Computed values

formula & symmetry & system & functional & remark & result \\
\hline
Pt & Fm-3m, no. 225 & boron interstitial at the 60-degree dislocation with a 1/2⟨110⟩ Burgers vector, b = 1/2⟨110⟩, line direction ⟨110⟩, slip plane (111), defect spacing of 8.3 Å along the line & GGA-PBEsol & - & distance from B to its nearest atom (at the core) 2.08 Å; Löwdin charge of B (at the core) -0.78 e; distance of its best site from the core's centre 4.3 Å; excess Voronoi volume of its best site in the clean core 4.4 % \\
SiF4 adsorbed on fluorinated bixbyite In2O3(111), with 3.4 bridging F per nm² & - & coverage 0.56 per nm², intact & rev-vdW-DF2//r2SCAN+rVV10 & not checked against measurements; a bond of the surface opens & adsorption energy (negative if bound) -0.57 eV \\
amorphous-phase Ga2O3 & - & O atom (bonded to 3 Ga; 3.54 Å from the defect) at interstitial H (charge -1; as a hydroxyl; nearest metals Ga at 2.5 Å, Ga at 2.5 Å, Ga at 2.7 Å, Ga at 3.2 Å and Ga at 3.2 Å) & LAK on r2SCAN geometries & such values missed their lab check; a learned potential made the glass; metals trap two of the electrons & quadrupole coupling C_Q of ¹⁷O 5.16 MHz \\
reaction ScCp2Cl* → Sc(cyclo[CCHCHCHCH])CpCl* + H* on Al/Sc-terminated Al3Sc(111) precovered with 10.3 H per nm² & - & A = 2.03 nm² & rev-vdW-DF2 & this method missed its lab check on clean surfaces' barriers & activation barrier from the adsorbed reactant 1.22 eV; energy of the transition state less that on the clean surface, both relative to the gas 0.88 eV \\
H-covered Al0.5Ga0.5N(0001) surface & - & reaction H* + H* → H2(g) (recombinative desorption) at two neighbouring top atoms (Ga-H and Ga-H), one top atom in four left bare, the rest capped with H, 1.02 nm² cell & r2SCAN+rVV10 & not checked against measurements; one random arrangement of the alloy & reaction energy (to the separated products) 2.37 eV; reaction energy (to the adsorbed products, before desorption) 2.01 eV; desorption energy of the gaseous product 0.37 eV \\
monoclinic ZrO2 & - & defect pair of a Ti dopant on a Zr site and a N dopant on an O site, charge +2, spin 1/2, on the O site with 3 Zr at a mean 2.09 Å, about C1 symmetry, nucleus: O with 1 N at 1.36 Å, 2 Zr at 2.26 to 2.28 Å and 1 Ti at 2.28 Å, 1.36 Å from the atom with the most spin & HSE & - & net p spin on the atom (in its PAW sphere) 0.087 electrons \\
Si-H cleavage by HF2⁻(aq) in SiH(OH)2-H & - & 3 added explicit waters, c(etchant) = 1 mol/L, along the associative path & DLPNO-CCSD(T)/CBS//B3LYP-D4 plus ωB97M-V/SMD solvation & this method missed its lab check & Gibbs energy of the reactant complex relative to the separated reactants (25 °C) 10.8 kJ/mol; Gibbs energy of the first transition state relative to the separated reactants (Si-F forms, 25 °C) 41.6 kJ/mol; Gibbs energy of the intermediate relative to the separated reactants (adduct, 25 °C) 23.4 kJ/mol; Gibbs energy of the second transition state relative to the separated reactants (Si-H breaks and H transfer, 25 °C) 58.2 kJ/mol; Gibbs energy of the product complex relative to the separated reactants (25 °C) -89.6 kJ/mol \\
clean Ge(100)-p(2×2) with buckled dimers & - & C atom (bonded to 3 H and C; one of 3 alike) of intact adsorbed GaEt3, surface coverage 0.78 nm⁻² & r2SCAN on r2SCAN+rVV10 geometries & at best metastable, as a reacted form is lower & Bader charge of C (ground state) -0.01 e; Bader charge of C (with the core hole, counting its charge) -1.10 e; adsorbate's gain of Bader electrons with the core hole (which overstates the charge transfer) 0.16; range of the initial-state C 1s shifts over the like atoms (highest less lowest) 0.34 eV \\